DFT results

1. ZrAsS (Immm, No. 71), (100) surface plane, 8.9 Å film: r2SCAN surface energy σ 1.22 J/m^2
2. PtZrGe (P63mc, No. 186), (11-20) surface plane, 8.6 Å film: HSE06 calculated bandgap 0.00 eV
3. VInCd2As4 (I-4, No. 82): PBEsol N(E) within ~0.4 eV of EF 0.295 states/eV per atom
4. ZrTiN2 (I41/amd): PET-OMAD-S (machine-learned potential) enthalpy of formation -1.91 eV atom⁻¹
5. Ni2PdB (Cmcm, No. 63), (001) surface plane, 13.3 Å film: EV93 work function Φ 3.61 eV
6. Al5Co6Fe (C2/m, No. 12): HSE06 N(E) within ~0.4 eV of EF 0.359 states/eV per atom, spin polarisation near the Fermi level -8.60 %, largest atomic spin magnetic moment 3.270 μB
7. GaIn3TeSe3 (Pm, No. 6), 2D form, 1 layer: rev-vdW-DF2 me* 0.16 mₑ
8. AlCu2Ta (P4/mmm, No. 123): PBEsol enthalpy of formation -0.12 eV atom⁻¹